DFT results

monoclinic Ta4NbMo (space group C2/m); r²SCAN; d_NN(Ta–Mo): 2.77 angstrom; d_NN(Ta–Nb): 2.82 angstrom